Computed values

Within PBEsol, Sc substituting for Hf (site 2 of 2) in Hf3ZrO8 [P-42m] (1 in 6) (remark: doubtful) is found to have an average of the 4 shortest interatomic distances from the doping site of 2.083 angstrom.
Te substituting for I in Cu3AgI4 [P-43m] (25% Te) was studied in PBEsol (remark: doubtful), where its average of the 4 shortest interatomic distances from the doping site equals 2.541 angstrom.
Within PBEsol, substitutional Ga on the Si site (GaSi) (site 1 of 7) in monoclinic ordered Sn0.125Si0.875 [Cm, no. 8] (with 14.3% gallium) (remark: doubtful) is found to have an average of the 4 shortest interatomic distances from the doping site of 2.485 angstrom and a volumetric strain based on volume per atom of 1.840 %.
Within r²SCAN, substitutional Hg on the Au site (HgAu) in tetragonal AuPS4 [I-4, no. 82] (sublattice concentration 1/4) is found to have an average of the 4 shortest interatomic distances from the doping site of 2.565 angstrom and a volumetric strain based on volume per atom of 3.004 %.
Substitutional Cl on the Se site (ClSe) in tetragonal barium copper selenide (BaCu2Se2) [I4/mmm, no. 139] (sublattice concentration 1/10) was studied in PBE, where its average of the 4 shortest interatomic distances from the doping site equals 3.242 angstrom and its volumetric strain based on volume per atom equals 4.310 %.
Within PBEsol, Ge substituting for P in TiPN3 [C2/c] (1 in 8) is found to have an average of the 4 shortest interatomic distances from the doping site of 1.843 angstrom.
Substitutional Ga on the Si site (GaSi) in cubic Si3Sb4 [I-43d, no. 220] (with 16.7% gallium) was studied in PBE, where its average of the 4 shortest interatomic distances from the doping site equals 2.725 angstrom and its volumetric strain based on volume per atom equals 1.030 %.